First-principles data

According to HISS, neutral interstitial N (N_i) in YHf5N6 in C2/m, no. 12 (36-atom cell) has a density of states N(E) averaged over approximately EF ± 0.4 eV of 0.188 states/eV per atom.

According to TASK, a (001) slab of Sc2InN3 in Cmcm, no. 63 (6.8 Å film) has an electron affinity (EA) of 1.44 eV.

At the TASK level, a 2D sheet of InSb3S6 in Cmc2_1, no. 36 (1 layer) shows an IP of 6.15 eV.

At the r²SCAN level, a substitutional vanadium impurity at the Ti site in Hf5TiN6 in P-6m2, no. 187 (1 in 4) shows an a of 3.109 Å, a lattice parameter c of 16.13 Å, an average distance from the dopant site to its 6 nearest neighbors of 2.186 Å and an atomic volume change ΔΩ/Ω0 of -0.337 %.